According to r²SCAN+U, Na4Li2Co2O5 (P42/mnm) has a calculated least direct gap of 2.39 eV.
At the DFT-HSE06 level, H$_{2}$Si$_{3}$CO$_{5}$ (Fmm2) shows a calculated least direct gap of 7.08 eV.
According to r²SCAN+rVV10, Ca2SnS4 (I-4) has a calculated least direct gap of 2.81 eV.
At the DFT-HSE06 level, Ni$_{6}$CoMn$_{8}$O$_{23}$F (P1) shows a calculated least direct gap of 2.66 eV and an energy above competing phases of 48 meV/atom.